Simulation summary

Formula & Case & Theory & Remark & Result \\
\hline
cleavage of the Si(OH)$_2$-O Si-O bond in ring Si(OH)$_2$O(SiH$_2$O) (strained-SiO$_2$ cluster model) by H$_3$PO$_4$ in the presence of H$_3$O⁺, in water & 3 further explicit waters, etchant at 1 mol/L, its parts already together, associative path & r²SCAN-D4/SMD//B3LYP-D4 & this method missed its lab check & Gibbs energy of activation at 25 °C taken as the largest increase from the reactants or any preceding minimum 31.0 kJ/mol; log10 of the Eyring rate constant per bond (s⁻¹) at 25 °C and 1 M preassociated etchant 7.4 \\
the aqueous cleavage of the Si-O bond of Si(CH2OH)(OH)2-OSiH3 (a cluster model of a low-k film or a silane's monolayer) by water & 3 further explicit waters, in pure water, associative path & ωB97M-V/SMD//B3LYP-D4 & this method missed its lab check & Gibbs energy of activation at 25 °C taken as the largest increase from the reactants or any preceding minimum 81.2 kJ/mol; log10 of the pseudo-first-order Eyring rate constant per bond in s⁻¹ at 25 °C in pure water -1.4 \\
neutral aqueous hydrolysis of SiH$_2$(GeH$_3$)–GeH$_3$ (a cluster mimicking SiGe) at the Si–Ge bond & 4 further explicit waters, in pure water, direct path with no adduct & LC-ωPBE-D3(BJ)/SMD//B3LYP-D4 & this method missed its lab check; ωB97M-V's barriers for Ge and SiGe are far above those from measured etch rates & Gibbs energy of activation at 25 °C taken as the largest increase from the reactants or any preceding minimum 138.0 kJ/mol; log10 of the pseudo-first-order Eyring rate constant per bond in s⁻¹ at 25 °C in pure water -11.4 \\
Si–O bond cleavage in SiH$_2$(GeH$_3$)-OH (a cluster model of SiGe) by HF together with H$_3$O⁺ in aqueous solution & 3 further explicit waters, etchant at 1 mol/L, its parts already together, associative path & ωB97M-V/C-PCM//B3LYP-D4 & this method missed its lab check & Gibbs energy of activation at 25 °C taken as the largest increase from the reactants or any preceding minimum 53.1 kJ/mol; log10 of the Eyring rate constant per bond (s⁻¹) at 25 °C and 1 M preassociated etchant 3.5 \\
silicon–oxygen bond rupture by HF$_2$⁻ together with NH$_4$⁺ in water for the Si(CH$_3$)$_2$(OH)–OSiH$_3$ cluster representing a low-k organosilicate & 3 further explicit waters, etchant at 1 mol/L, its parts already together, associative path & ωB97M-V/C-PCM//B3LYP-D4 & this method missed its lab check & Gibbs energy of activation at 25 °C taken as the largest increase from the reactants or any preceding minimum 76.1 kJ/mol; log10 of the Eyring rate constant per bond (s⁻¹) at 25 °C and 1 M preassociated etchant -0.5 \\
aqueous Si–Ge oxidation reaction between H$_2$O$_2$ and the SiH$_2$(GeH$_3$)–GeH$_3$ molecular cluster model of SiGe & 6 further explicit waters, etchant at 1 mol/L, multistep oxidation & ωB97M-V/C-PCM//B3LYP-D4 & this method missed its lab check; ωB97M-V's barriers for Ge and SiGe are far above those from measured etch rates & Gibbs energy of activation at 25 °C taken as the largest increase from the reactants or any preceding minimum 130.1 kJ/mol; log10 of the per-bond transition state theory rate in s⁻¹ at 25 °C in 1 M etchant -10.0 \\
splitting of Ge(OH)F$_2$-OSiH$_3$ (model cluster for the oxide of SiGe) at its Ge–O bond by HF together with H$_3$O⁺ in aqueous medium & 3 further explicit waters, etchant at 1 mol/L, its parts already together, associative path & r²SCAN-D4/SMD//B3LYP-D4 & this method missed its lab check & Gibbs energy of activation at 25 °C taken as the largest increase from the reactants or any preceding minimum 43.3 kJ/mol; log10 of the Eyring rate constant per bond (s⁻¹) at 25 °C and 1 M preassociated etchant 5.2 \\
the aqueous cleavage of the Si-O bond of Si(OH)3-OSi(OH)3 (a cluster model of SiO2) by H3PO4 & 2 further explicit waters, etchant at 1 mol/L, associative path & LC-ωPBE-D3(BJ)/SMD//B3LYP-D4 & this method missed its lab check & Gibbs energy of activation at 25 °C taken as the largest increase from the reactants or any preceding minimum 72.3 kJ/mol; log10 of the per-bond transition state theory rate in s⁻¹ at 25 °C in 1 M etchant 0.1 \\
SiH(CH$_3$)$_2$-OSiH$_3$ (cluster model of a silylated oxide or low-k film) undergoing Si-O bond cleavage by HF in water & 3 further explicit waters, etchant at 1 mol/L, associative path & LC-ωPBE-D3(BJ)/SMD//B3LYP-D4 & this method missed its lab check & Gibbs energy of activation at 25 °C taken as the largest increase from the reactants or any preceding minimum 87.0 kJ/mol; log10 of the per-bond transition state theory rate in s⁻¹ at 25 °C in 1 M etchant -2.4 \\
Si–Si bond cleavage by water in the Si cluster model SiF$_3$-SiH(SiH$_3$)$_2$ in the aqueous phase & 3 further explicit waters, in pure water, associative path & r²SCAN-D4/SMD//B3LYP-D4 & this method missed its lab check & Gibbs energy of activation at 25 °C taken as the largest increase from the reactants or any preceding minimum 69.0 kJ/mol; log10 of the pseudo-first-order Eyring rate constant per bond in s⁻¹ at 25 °C in pure water 0.7 \\
Si–Si oxidation reaction between the HO$_2$⁻ anion and the Si(SiH$_3$)F$_2$–SiH$_3$ molecular cluster model of silicon in water & 1 further explicit water, etchant at 1 mol/L, multistep oxidation & ωB97M-V/C-PCM//B3LYP-D4 & this method missed its lab check; with so few waters the barrier may be far off & Gibbs energy of activation at 25 °C taken as the largest increase from the reactants or any preceding minimum 27.6 kJ/mol; log10 of the per-bond transition state theory rate in s⁻¹ at 25 °C in 1 M etchant 8.0 \\
aqueous cleavage of the Si-O bond of Si((CH2)3NH2)(OH)2-OSiH3 (a cluster model of a low-k film or a silane's monolayer) by water (helped by H3PO4) & 3 further explicit waters, etchant at 1 mol/L, associative path & ωB97M-V/SMD//B3LYP-D4 & this method missed its lab check & Gibbs energy of activation at 25 °C taken as the largest increase from the reactants or any preceding minimum 65.6 kJ/mol; log10 of the per-bond transition state theory rate in s⁻¹ at 25 °C in 1 M etchant 1.3; per-bond log_10(k$_{TST}$/L mol⁻¹ s⁻¹) at 25 °C in the dilute limit 5.9 \\
Al–As bond cleavage in Al(OH)$_2$(H$_2$O)-AsH$_2$ (a cluster model of AlAs) by OH⁻ in aqueous solution & 3 further explicit waters, etchant at 1 mol/L, hydrolysis & LC-ωPBE-D3(BJ)/SMD//B3LYP-D4 & this method missed its lab check; the metal has fewer neighbors than in many solids, so may react far more easily than its film; the metal may hold too few waters; ωB97M-V's barriers on metals are below measured ones & Gibbs energy of activation at 25 °C taken as the largest increase from the reactants or any preceding minimum 27.7 kJ/mol; log10 of the per-bond transition state theory rate in s⁻¹ at 25 °C in 1 M etchant 7.9 \\
the aqueous cleavage of the Al-O bond of Al(OH)F(H2O)-OAl(OH)2(H2O) (a cluster model of Al2O3) by HF with H3O⁺ & 3 further explicit waters, etchant at 1 mol/L, its parts already together, a path on which the metal first binds the new group & PBE0-D3(BJ)/SMD//B3LYP-D4 & this method missed its lab check; the metal has fewer neighbors than in many solids, so may react far more easily than its film; the metal may hold too few waters; ωB97M-V's barriers on metals are below measured ones; forms with a further bridge, which can be much lower, were left out & Gibbs energy of activation at 25 °C taken as the largest increase from the reactants or any preceding minimum 29.7 kJ/mol; log10 of the Eyring rate constant per bond (s⁻¹) at 25 °C and 1 M preassociated etchant 7.6 \\
the aqueous cleavage of the Ta-O bond of TaO(OH)2-OTaO(OH)2 (a cluster model of Ta2O5) by OH⁻ & 3 further explicit waters, etchant at 1 mol/L, hydrolysis & LC-ωPBE-D3(BJ)/SMD//B3LYP-D4 & this method missed its lab check; the metal has fewer neighbors than in many solids, so may react far more easily than its film; the metal may hold too few waters; ωB97M-V's barriers on metals are below measured ones; forms with a further bridge, which can be much lower, were left out & Gibbs energy of activation at 25 °C taken as the largest increase from the reactants or any preceding minimum 52.8 kJ/mol; log10 of the per-bond transition state theory rate in s⁻¹ at 25 °C in 1 M etchant 3.5 \\
the aqueous cleavage of the Si-N bond of Si(NH2)2(OH)-NHSiH3 (a cluster model of silicon nitride) by HF & 2 further explicit waters, etchant at 1 mol/L, an alternative to the lowest path found, associative path & LC-ωPBE-D3(BJ)/SMD//B3LYP-D4 & this method missed its lab check; ωB97M-V's Si-N barriers are far below those from measured etch rates & Gibbs energy of activation at 25 °C taken as the largest increase from the reactants or any preceding minimum 66.9 kJ/mol \\
edge-site SiHF-Si bond of a Si10 cluster model of H-terminated Si(100), oxidized in water by a H$_2$O$_2$ + HF mixture & 3 further explicit waters, etchant at 1 mol/L, its parts already together, an alternative to the lowest path found, one-step oxidation & PBE0-D3(BJ)/SMD//B3LYP-D4 & this method missed its lab check & Gibbs energy of activation at 25 °C taken as the largest increase from the reactants or any preceding minimum 85.5 kJ/mol \\
the aqueous cleavage of the Si-Si bond of SiH3-SiH3 (a cluster model of silicon) by HF & 1 further explicit water, etchant at 1 mol/L, direct path with no adduct & DLPNO-CCSD(T)/CBS//B3LYP-D4 plus ωB97M-V/SMD solvation & this method missed its lab check; a structure keeps a stray imaginary mode & Gibbs energy of activation at 25 °C taken as the largest increase from the reactants or any preceding minimum 160.4 kJ/mol; log10 of the per-bond transition state theory rate in s⁻¹ at 25 °C in 1 M etchant -15.3 \\
aqueous-phase oxidation of SiF$_3$-Ge(SiH$_3$)$_3$ (a cluster representing SiGe) at the Si-Ge bond by the HO$_2$⁻ ion & 3 further explicit waters, etchant at 1 mol/L, multistep oxidation & ωB97M-V/SMD//B3LYP-D4 & this method missed its lab check; ωB97M-V's barriers for Ge and SiGe are far above those from measured etch rates & Gibbs energy of activation at 25 °C taken as the largest increase from the reactants or any preceding minimum 39.7 kJ/mol; log10 of the per-bond transition state theory rate in s⁻¹ at 25 °C in 1 M etchant 5.8 \\
wet-etch step in which the Ge-O bond of the SiGe oxide model Ge(OH)$_3$-OSiH$_3$ is acid-hydrolyzed with aqueous H$_3$O⁺ & 2 further explicit waters, etchant at 1 mol/L, an alternative to the lowest path found, associative path & ωB97M-V/C-PCM//B3LYP-D4 & this method missed its lab check; probably too high, as the hydronium must stay beside the bond & Gibbs energy of activation at 25 °C taken as the largest increase from the reactants or any preceding minimum 66.9 kJ/mol \\
Si–N bond cleavage in Si(CH$_3$)(NH$_2$)$_2$-NHSiH$_3$ (a cluster model of SiCN) by H$_2$F$_3$⁻ in aqueous solution & 3 further explicit waters, etchant at 1 mol/L, an alternative to the lowest path found, associative path & ωB97M-V/SMD//B3LYP-D4 & this method missed its lab check; rough, as a constrained structure stands in for a saddle; ωB97M-V's Si-N barriers are far below those from measured etch rates & Gibbs energy of activation at 25 °C taken as the largest increase from the reactants or any preceding minimum 43.2 kJ/mol \\
wet-etch reaction in which aqueous NH$_2$O⁻ breaks the Si-Si bond of silicon modeled as a SiH(OH)$_2$-SiH$_3$ cluster & 3 further explicit waters, etchant at 1 mol/L, associative path & r²SCAN-D4/SMD//B3LYP-D4 & this method missed its lab check & Gibbs energy of activation at 25 °C taken as the largest increase from the reactants or any preceding minimum 41.7 kJ/mol; log10 of the per-bond transition state theory rate in s⁻¹ at 25 °C in 1 M etchant 5.5 \\
the aqueous cleavage of the Si-Si bond of Si(OH)2-Si on an edge of a ten-atom cage cut from silicon and capped with H, as on a (100) face (a cluster model of silicon) by F⁻ with NH4⁺ & 3 further explicit waters, etchant at 1 mol/L, its parts already together, associative path & ωB97M-V/C-PCM//B3LYP-D4 & this method missed its lab check & Gibbs energy of activation at 25 °C taken as the largest increase from the reactants or any preceding minimum 42.1 kJ/mol; log10 of the Eyring rate constant per bond (s⁻¹) at 25 °C and 1 M preassociated etchant 5.4 \\
Si-N cleavage by F⁻(aq) + NH$_4$⁺(aq) in Si(NHSiH$_3$)F$_2$-NHSiH$_3$ (SiN cluster model) & 3 further explicit waters, etchant at 1 mol/L, its parts already together, an alternative to the lowest path found, associative path & r²SCAN-D4/SMD//B3LYP-D4 & this method missed its lab check; ωB97M-V's Si-N barriers are far below those from measured etch rates & Gibbs energy of activation at 25 °C taken as the largest increase from the reactants or any preceding minimum 54.6 kJ/mol \\
the aqueous oxidation of the Si-Ge bond of Si(GeH3)3-GeH3 (a cluster model of SiGe) by ClO⁻ & 3 further explicit waters, etchant at 1 mol/L, one-step oxidation & r²SCAN-D4/SMD//B3LYP-D4 & this method missed its lab check; only the oxidant's O transfer was searched, and its Cl transfer may be much faster; ωB97M-V's barriers for Ge and SiGe are far above those from measured etch rates & Gibbs energy of activation at 25 °C taken as the largest increase from the reactants or any preceding minimum 42.5 kJ/mol; log10 of the per-bond transition state theory rate in s⁻¹ at 25 °C in 1 M etchant 5.4 \\
NH$_3$-assisted hydrolysis of the Si–Si bond in the silicon cluster model SiH$_2$(OH)-SiH$_3$ in aqueous solution & 3 further explicit waters, etchant at 1 mol/L, associative path & PBE0-D3(BJ)/SMD//B3LYP-D4 & this method missed its lab check & Gibbs energy of activation at 25 °C taken as the largest increase from the reactants or any preceding minimum 52.7 kJ/mol; log10 of the per-bond transition state theory rate in s⁻¹ at 25 °C in 1 M etchant 3.6 \\
aqueous etch step in which H$_3$PO$_4$ breaks the Si-N bond of SiF$_2$-NH in silicon nitride modeled as the ring cluster SiF$_2$NH(SiH$_2$NH) & 3 further explicit waters, etchant at 1 mol/L, an alternative to the lowest path found, associative path & ωB97M-V/SMD//B3LYP-D4 & this method missed its lab check; ωB97M-V's Si-N barriers are far below those from measured etch rates & Gibbs energy of activation at 25 °C taken as the largest increase from the reactants or any preceding minimum 34.7 kJ/mol \\
neutral aqueous hydrolysis of SiF$_3$–NHBH$_2$ (a cluster mimicking SiBN) at the Si–N bond & 3 further explicit waters, in pure water, associative path & LC-ωPBE-D3(BJ)/SMD//B3LYP-D4 & this method missed its lab check; ωB97M-V's Si-N barriers are far below those from measured etch rates & Gibbs energy of activation at 25 °C taken as the largest increase from the reactants or any preceding minimum 45.5 kJ/mol; log10 of the pseudo-first-order Eyring rate constant per bond in s⁻¹ at 25 °C in pure water 4.8 \\
the aqueous oxidation of the Si-Si bond of SiH(SiH3)F-SiH3 (a cluster model of silicon) by H2O2 with HCl & 3 further explicit waters, etchant at 1 mol/L, its parts already together, multistep oxidation & PBE0-D3(BJ)/SMD//B3LYP-D4 & this method missed its lab check & Gibbs energy of activation at 25 °C taken as the largest increase from the reactants or any preceding minimum 89.6 kJ/mol; log10 of the Eyring rate constant per bond (s⁻¹) at 25 °C and 1 M preassociated etchant -2.9 \\
aqueous-phase oxidation of GeH(OH)$_2$-SiH$_3$ (a cluster representing SiGe) at the Ge-Si bond by the HO$_2$⁻ ion & 3 further explicit waters, etchant at 1 mol/L, multistep oxidation & PBE0-D3(BJ)/SMD//B3LYP-D4 & this method missed its lab check; ωB97M-V's barriers for Ge and SiGe are far above those from measured etch rates & activation free energy at 25 °C (largest rise from the reactants or any earlier minimum, on or off the pathway) 25.4 kJ/mol \\
reaction of H$_3$PO$_4$ with SiF-O in water that breaks its Si-O bond at a corner of the prism Si$_6$O$_9$, on the edge between the two triangles, with H at the other corners (cluster model of SiO$_2$) & 3 further explicit waters, etchant at 1 mol/L, associative path & ωB97M-V/SMD//B3LYP-D4 & this method missed its lab check; the vibrations don't confirm a saddle & Gibbs energy of activation at 25 °C taken as the largest increase from the reactants or any preceding minimum 66.9 kJ/mol; log10 of the per-bond transition state theory rate in s⁻¹ at 25 °C in 1 M etchant 1.1; per-bond log_10(k$_{TST}$/L mol⁻¹ s⁻¹) at 25 °C in the dilute limit 1.1 \\
Si(CH$_3$)$_3$-OH + H2O reaction (aqueous, H$_3$PO$_4$-assisted, Si-O cleavage, low-k OSG cluster model) & 3 further explicit waters, etchant at 1 mol/L, associative path & PBE0-D3(BJ)/SMD//B3LYP-D4 & this method missed its lab check & Gibbs energy of activation at 25 °C taken as the largest increase from the reactants or any preceding minimum 79.6 kJ/mol; log10 of the per-bond transition state theory rate in s⁻¹ at 25 °C in 1 M etchant -1.2 \\